First-principles data

KAg2Cl3 in Immm; DFT-PBE (remark: doubtful); reciprocal of the direction-averaged inverse hole effective mass: 0.898 m_0
AlGaO3 in R3c, +1.5% biaxial strain parallel to (0001), zero out-of-plane strain; PET-OMat-S+D3(BJ) (machine-learned potential); total energy per atom referenced to zero strain: 7.069 meV per atom; average in-plane stress (tensile positive): 7.971 GPa
Ti2Te3 in P-31c, uniaxial strain ∥ [0001]: +0.8%; DFT-PBEsol; density of states within about 0.4 eV of the Fermi energy: 0.718 states/eV per atom; total energy per atom referenced to zero strain: 0.203 meV per atom; tension-positive uniaxial stress: 0.575 GPa
PrAlSn in I41md, +1.5% biaxial strain in the (001) plane; DFT-PBE; total magnetic moment per atom: 0.82 μB/atom